DFT results

polar o-phase (Pca21) ZrO2 containing uncompensated O vacancies at a site concentration of 1.56%, (111) film at +2% biaxial strain, Zr32O63 cell, uniform polarization reversal with oxygen crossing the cation planes, through Pbcm; DFT (PBEsol) (remark: the same calculation in r2SCAN+rVV10 missed its lab check; real films switch at far lower fields); intrinsic coercive field from the path's steepest slope (forward) 14.6 MV/cm; intrinsic coercive field from the path's steepest slope (backward) 14.7 MV/cm
amorphous InGaZnO4 (cooled at 3 K/ps), hydroxyl's O at interstitial H (charge +1); HSE06 ΔSCF on r²SCAN geometries (remark: a learned potential made the glass; some sites include a lasting rearrangement of the glass); scatter (1σ) of the core-level O 1s binding-energy shift (over 33 sites) 0.31 eV
non-crystalline Ga2O3, O atom (bonded to 4 Ga; to 3 Ga without the defect; 3.15 Å from the defect) at an O vacancy holding two H (charge +2; as one H on metal and a hydroxyl; the missing O was bonded to 3 Ga; nearest metals Ga at 1.9 Å, Ga at 2.3 Å, Ga at 2.5 Å, Ga at 2.7 Å and Ga at 2.9 Å); DFT (r2SCAN) (remark: not checked against measurements; a learned potential made the glass; without the cell's charged background, about 0.2 eV higher per unit of positive charge; with the core hole its sign may differ); initial-state O 1s binding-energy shift (relative to its element's mean in the defect-free film) 0.32 eV; initial-state O 1s binding-energy shift (relative to the same atom without the defect) 0.81 eV
molecular N2 trapped interstitially in an amorphous In/Ga/Zn oxide, In:Ga:Zn = 1:2:1; HSE06 (relaxed in HSE06) (remark: a learned potential made the glass; not checked against measurements; a lower hop is often missed; one hop doesn't show how mobile it is); standard deviation over sites beside voids of the lowest single-hop barrier (charge 0, N2 moves to another place) 0.90 eV
rocksalt zirconium(III) nitride, diffusion of the Pd_Zr-V_Zr complex, path: the lowest for long-range travel; RPBE (remark: not checked against measurements); migration barrier 2.64 eV
hafnium(IV) oxide (No. 29), complex formed by an O-site vacancy and a substitutional Ti impurity at the Hf site (V_O–Ti_Hf), charge -1, spin 1/2, on the O site with 4 Hf at a mean 2.18 Å, about C1 symmetry; r²SCAN on HSE06 geometries (remark: the electron may be partly the host's own); net spin on all the Hf atoms 0.04 electrons; net spin on all the O atoms 0.09 electrons; net spin on all the Ti atoms 0.87 electrons
[Ga(C10H12N2O8)(OH)]²⁻ anion in water, distorted octahedral, singlet, ligand bound by 2 amine N and 3 carboxyl O; ligand, in any protonation state: ethylenediaminetetraacetate; ωB97M-V/SMD//B3LYP-D4 with no outer waters; intrinsic atomic orbital charge on Ga 1.19 e; intrinsic atomic orbital charge on the ethylenediaminetetraacetate ligand -2.62 e; intrinsic atomic orbital charge on the hydroxide ligand -0.57 e; intrinsic atomic orbital charge on the most positive H 0.378 e
NiAl (Pm-3m), free-standing 2.33 nm diameter [100] nanowire, 104 atoms per repeat, as Al52Ni52, 300 K, current along the wire; RPBE on rescaled r²SCAN geometries (remark: not checked against measurements); ballistic conductance (Fermi level shifted by -0.2 eV) 43.9 G₀; ballistic conductance (Fermi level shifted by -0.1 eV) 44.1 G₀; ballistic conductance (Fermi level shifted by +0.1 eV) 40.9 G₀; ballistic conductance (Fermi level shifted by +0.2 eV) 41.4 G₀
bare β-Si3N4(0001), Si atom (in F3Si; bonded to 3 F, and to N of the surface) of reacted SiF4 (split into F3Si (on N and Si) and F (on Si)), coverage 0.67 per nm²; r²SCAN+rVV10 (remark: the surface is metastable, as it has a lower form; other products may be lower); shortest bond length Si-F 1.55 Å; longest bond length Si-F 1.68 Å; bond length Si-N (to the surface) 1.67 Å; height above the adsorbate-free surface's top heavy atom 1.2 Å
Si on N's site with added H near the interface of Si3N4 on the polar faces of GaN, 3.9 Å into the GaN from interface 1, the Ga face, (0001), of GaN against Si3N4; hybrid DFT (HSE06) (remark: one site in one model; includes a wider rearrangement of the stack; its depth differs with its charge; not checked against measurements); binding energy (positive if bound) relative to a free H atom (Fermi level at the CBM of GaN) 1.10 eV
amorphous HfSiO4, reaction Hf-O + CH3OH → Hf-OCH3 + H-O of one molecule with one Hf-O bond, at one 2.02 Å bond picked as typical, with the attacked Hf bonded to 6 O, and the leaving O to 3 Hf at angles of 113° and 147° to the bond; transition-state theory on r²SCAN+rVV10 (remark: not checked against measurements; a learned potential made the glass; other bonds change too; the search is unsure in glasses with a metal; the attacked bond doesn't fully break; no tunnelling or back reaction); log10 of the rate per bond in s⁻¹ (in equilibrium with the gas at 1 bar, 400 °C) -3.9; log10 of the rate per bond in s⁻¹ (in equilibrium with the gas at 1 bar, 900 °C) -0.9
aqueous oxidation of the SiH(OH)-Si back bond at an edge site of an H-capped Si10 cluster modelling silicon (100), by peracetic acid with HF, 3 further explicit waters, etchant at 1 mol/L, its parts already together, multistep oxidation; LC-ωPBE-D3(BJ)/SMD//B3LYP-D4 (remark: this method missed its lab check; the change with temperature is unreliable); log10 of the Eyring rate per bond in s⁻¹ (80 °C, 1 mol/L of preassociated etchant) -1.3
C located at the Σ5 (001) twist grain boundary of bcc W, one solute atom per 1.00 nm²; DFT (r2SCAN) (remark: this method missed its lab check); segregation energy from an interstitial site in bulk W (negative if bound) (most stable site) -3.87 eV
aqueous equilibrium [Ce(H2O)8]³⁺ + C8H4O4²⁻ ⇌ [Ce(C8H4O4)(H2O)8]⁺, ligand, in any protonation state: phthalate; PBE0-D3(BJ)/SMD//B3LYP-D4 with 12 explicit outer waters (remark: the same calculation in ωB97M-V/SMD missed its lab check; the method's mean absolute error on like measurements is 3.3 log units); log10 of the binding constant at 25 °C 6.1
4H-carborundum, complex formed by a substitutional Cl impurity at the C site and antisite C on the Si sublattice (Cl_C–C_Si), 4H polytype, charge 0, Cs symmetry; DFT (r2SCAN); mean distance from C to 3 C neighbours (for the defect's C) 1.615 Å; net spin moment 1 μB
HfZrO4 (Pc), F on O's site next to Sr on Hf's site, polar orthorhombic phase, Hf and Zr in alternate (001) planes, charge 0, spin 1/2, on the O site with 2 Hf and 1 Zr at a mean 2.11 Å, about C1 symmetry, nucleus: Hf with 7 O at 2.09 to 2.19 Å, 2.12 Å from the atom with the most spin; PBEsol on HSE06 geometries (remark: this charge is never the stable one; the defect's images may have set the spin's place); net spin on the atom (in its Voronoi cell) -0.005 electrons